DFT results

formula & symmetry & case & method & remark & result \\
\hline
Ga$_{2}$SrSi$_{2}$O$_{8}$ feldspar & - & $\mathrm{Si_{Ga}}$, 8f position, fractional coordinates 0.13, 0.07, 0.88, synthesis conditions most favouring the defect & r2SCAN with HSE06 band edges & - & formation energy with Fermi level at valence band top (charge +1) -4.03 eV \\
BaZrO3 & I4/mcm & Dy on Ba's site & r2SCAN with HSE06 band edges & further charges may be stable; 4f levels left out & transition level above valence band (+1/0) 4.70 eV; transition level below conduction band (+1/0) 0.00 eV \\
PKU-5 (Al4B6O15) & - & (11-20) surface, ending in B over O, from the bulk band edges & HSE06 hybrid DFT & - & ionization energy 9.80 eV \\
Zn$_{4}$P$_{6}$N$_{12}$S & I-43m & (110) face, outermost layer half a plane of P, subsurface 2 N, from the bulk band edges & r2SCAN meta-GGA & - & ionization energy 7.26 eV \\
BiCu3O2(SeO3)2Cl & Pmmn & - & r2SCAN+rVV10 & - & exfoliation energy 43.4 meV/Å²; exfoliation energy 88 meV/atom; layer ionisation energy 5.35 eV; layer electron affinity 4.35 eV \\
ZnWO4 & C2/c & (010) surface, ending in 2 O over Zn, from the bulk band edges & r2SCAN+rVV10 & - & electron affinity 4.37 eV \\
ZrCa$_{2}$O$_{4}$ & Pbam & (111) face, outermost layer 2 O, subsurface CaO, from the bulk band edges & r2SCAN meta-GGA & - & ionization energy 5.30 eV \\
RuFe$_{4}$Nb & F-43m & (110) face, outermost layer half a plane of Fe, subsurface NbFe$_{2}$Ru & r2SCAN meta-GGA & - & surface energy 2.58 J/m² \\